DFT results

Q: What does r2SCAN give for the 197Au Mössbauer spectrum of orthorhombic Mg$_3$Ag$_3$Au$_2$ (Pmmm)?
A: The electric quadrupole splitting at the gold nucleus is -0.64 mm/s, the electric field gradient (EFG) V$_{zz}$ at gold nuclei is -5.83 ×10²¹ V/m² and the EFG asymmetry parameter η at the Au site is 0.43.

Task: estimate the r2SCAN result for the 193Ir Mössbauer spectrum of Sc5Ir2Sn4 (Pbam).
Answer: electric quadrupole splitting at the iridium nucleus 4.10 mm/s, electric field gradient (EFG) V$_{zz}$ at iridium nuclei 26.4 ×10²¹ V/m² and EFG asymmetry parameter η at the Ir site 0.17

Task: estimate the r2SCAN result for the 193Ir Mössbauer spectrum of orthorhombic YIrC$_2$ (Amm2).
Answer: electric quadrupole splitting at the iridium nucleus 9.01 mm/s, electric field gradient (EFG) V$_{zz}$ at iridium nuclei 58.1 ×10²¹ V/m² and EFG asymmetry parameter η at the Ir site 0.18

Q: What does r2SCAN+rVV10 give for the 197Au Mössbauer spectrum of monoclinic AgAuI$_2$Cl$_2$ (C2/c)?
A: The electric quadrupole splitting at the gold nucleus is -0.72 mm/s, the electric field gradient (EFG) V$_{zz}$ at gold nuclei is -6.77 ×10²¹ V/m² and the EFG asymmetry parameter η at the Au site is 0.16.

Task: estimate the r2SCAN result for the 197Au Mössbauer spectrum of monoclinic CaAuScSe$_3$ (P2$_1$/m).
Answer: electric quadrupole splitting at the gold nucleus 2.09 mm/s, electric field gradient (EFG) V$_{zz}$ at gold nuclei 19.6 ×10²¹ V/m² and EFG asymmetry parameter η at the Au site 0.14

Task: estimate the r2SCAN result for the 197Au Mössbauer spectrum of La4AuSn (P21/m).
Answer: electric quadrupole splitting at the gold nucleus 3.88 mm/s, electric field gradient (EFG) V$_{zz}$ at gold nuclei 36.1 ×10²¹ V/m² and EFG asymmetry parameter η at the Au site 0.28

Q: What does r2SCAN give for the 197Au Mössbauer spectrum of Zr3Co2Au3 (P-62m)?
A: The electric quadrupole splitting at the gold nucleus is 3.49 mm/s, the electric field gradient (EFG) V$_{zz}$ at gold nuclei is 32.6 ×10²¹ V/m² and the EFG asymmetry parameter η at the Au site is 0.23.

Q: What does r2SCAN give for the 193Ir Mössbauer spectrum of Y2WIr3 (P63/mmc)?
A: The electric quadrupole splitting at the iridium nucleus is -2.29 mm/s, the electric field gradient (EFG) V$_{zz}$ at iridium nuclei is -14.0 ×10²¹ V/m² and the EFG asymmetry parameter η at the Ir site is 0.60.

Task: estimate the r2SCAN result for the 193Ir Mössbauer spectrum of RbOsIrP2 (I-4m2).
Answer: electric quadrupole splitting at the iridium nucleus 3.79 mm/s, electric field gradient (EFG) V$_{zz}$ at iridium nuclei 24.6 ×10²¹ V/m² and EFG asymmetry parameter η at the Ir site 0.00

Q: What does r2SCAN give for the 197Au Mössbauer spectrum of AuTi3S6 (R-3)?
A: The electric quadrupole splitting at the gold nucleus is -0.29 mm/s, the electric field gradient (EFG) V$_{zz}$ at gold nuclei is -2.76 ×10²¹ V/m² and the EFG asymmetry parameter η at the Au site is 0.00.

Q: What does r2SCAN give for the 197Au Mössbauer spectrum of monoclinic Ta$_6$Nb$_2$Au (C2/m)?
A: The electric quadrupole splitting at the gold nucleus is 0.42 mm/s, the electric field gradient (EFG) V$_{zz}$ at gold nuclei is 3.94 ×10²¹ V/m² and the EFG asymmetry parameter η at the Au site is 0.01.

Q: What does r2SCAN give for the 197Au Mössbauer spectrum of rhombohedral Y$_3$Pd$_8$Au (R3m)?
A: The electric quadrupole splitting at the gold nucleus is -0.24 mm/s, the electric field gradient (EFG) V$_{zz}$ at gold nuclei is -2.28 ×10²¹ V/m² and the EFG asymmetry parameter η at the Au site is 0.00.

Q: What does r2SCAN give for the 197Au Mössbauer spectrum of tetragonal Y$_2$Ni$_4$AuAs$_3$ (P-4m2)?
A: The electric quadrupole splitting at the gold nucleus is -0.60 mm/s, the electric field gradient (EFG) V$_{zz}$ at gold nuclei is -5.62 ×10²¹ V/m² and the EFG asymmetry parameter η at the Au site is 0.00.

Q: What does r2SCAN give for the 193Ir Mössbauer spectrum of tetragonal Ni$_{12}$IrCu$_3$ (P4/mmm)?
A: The electric quadrupole splitting at the iridium nucleus is -0.38 mm/s, the electric field gradient (EFG) V$_{zz}$ at iridium nuclei is -2.47 ×10²¹ V/m² and the EFG asymmetry parameter η at the Ir site is 0.00.

Q: What does r2SCAN give for the 197Au Mössbauer spectrum of monoclinic TaNb$_4$Au (P2/m)?
A: The electric quadrupole splitting at the gold nucleus is 0.35 mm/s, the electric field gradient (EFG) V$_{zz}$ at gold nuclei is 3.11 ×10²¹ V/m² and the EFG asymmetry parameter η at the Au site is 0.59.

Task: estimate the r2SCAN result for the 193Ir Mössbauer spectrum of WIrB4 (P-6m2).
Answer: electric quadrupole splitting at the iridium nucleus -2.97 mm/s, electric field gradient (EFG) V$_{zz}$ at iridium nuclei -19.3 ×10²¹ V/m² and EFG asymmetry parameter η at the Ir site 0.00

Q: What does r2SCAN give for the 193Ir Mössbauer spectrum of tetragonal Zr$_2$IrGa$_2$ (P4/mbm)?
A: The electric quadrupole splitting at the iridium nucleus is 2.30 mm/s, the electric field gradient (EFG) V$_{zz}$ at iridium nuclei is 14.9 ×10²¹ V/m² and the EFG asymmetry parameter η at the Ir site is 0.00.

Task: estimate the r2SCAN+rVV10 result for the 197Au Mössbauer spectrum of orthorhombic PtAuInTe$_3$ (Cmcm).
Answer: electric quadrupole splitting at the gold nucleus -1.58 mm/s, electric field gradient (EFG) V$_{zz}$ at gold nuclei -14.8 ×10²¹ V/m² and EFG asymmetry parameter η at the Au site 0.12

Task: estimate the r2SCAN result for the 193Ir Mössbauer spectrum of triclinic Co$_{13}$Ir$_2$ (P-1).
Answer: electric quadrupole splitting at the iridium nucleus -0.45 mm/s, electric field gradient (EFG) V$_{zz}$ at iridium nuclei -2.87 ×10²¹ V/m² and EFG asymmetry parameter η at the Ir site 0.32

Q: What does r2SCAN give for the 193Ir Mössbauer spectrum of orthorhombic Ca$_2$Co$_2$Rh$_2$IrB$_4$ (Fmmm)?
A: The electric quadrupole splitting at the iridium nucleus is 3.54 mm/s, the electric field gradient (EFG) V$_{zz}$ at iridium nuclei is 23.0 ×10²¹ V/m² and the EFG asymmetry parameter η at the Ir site is 0.04.

Task: estimate the r2SCAN+rVV10 result for the 193Ir Mössbauer spectrum of tetragonal Ba$_2$RuIrGe$_2$ (P-4m2).
Answer: electric quadrupole splitting at the iridium nucleus 2.51 mm/s, electric field gradient (EFG) V$_{zz}$ at iridium nuclei 16.3 ×10²¹ V/m² and EFG asymmetry parameter η at the Ir site 0.00

Q: What does r2SCAN give for the 193Ir Mössbauer spectrum of orthorhombic SrMg$_2$Ir (Cmcm)?
A: The electric quadrupole splitting at the iridium nucleus is 1.22 mm/s, the electric field gradient (EFG) V$_{zz}$ at iridium nuclei is 7.02 ×10²¹ V/m² and the EFG asymmetry parameter η at the Ir site is 0.89.

Task: estimate the r2SCAN result for the 197Au Mössbauer spectrum of rhombohedral La$_8$Ir$_3$Au$_3$N (R-3m).
Answer: electric quadrupole splitting at the gold nucleus -0.87 mm/s, electric field gradient (EFG) V$_{zz}$ at gold nuclei -7.27 ×10²¹ V/m² and EFG asymmetry parameter η at the Au site 0.91

Task: estimate the r2SCAN result for the 193Ir Mössbauer spectrum of La4IrPd (C2/c).
Answer: electric quadrupole splitting at the iridium nucleus -4.70 mm/s, electric field gradient (EFG) V$_{zz}$ at iridium nuclei -28.9 ×10²¹ V/m² and EFG asymmetry parameter η at the Ir site 0.58